optB88-vdW//rev-vdW-DF2 run on reaction Ru(chd)(CO)3* → Ru(CO)3* + chd* on Ru(0001) precovered with 3.8 NH per nm², 1.59 nm² cell, chd: 1,3-cyclohexadiene (remark: the same calculation in rev-vdW-DF2 missed its lab check on clean surfaces' barriers; the barrier may be too high, as the path starts above the reactants' lowest state; only an estimate, as no saddle converged) finished: activation barrier from the adsorbed reactant = 2.24 eV, energy of the transition state relative to the gas-phase reactant = -0.76 eV
optB88-vdW//rev-vdW-DF2 run on CH₃CH₂C(a) → CH₃CHC(a) + H(a) on the Mo(110) facet (remark: the same calculation in rev-vdW-DF2 missed its lab check) finished: activation barrier from the adsorbed reactant = 0.46 eV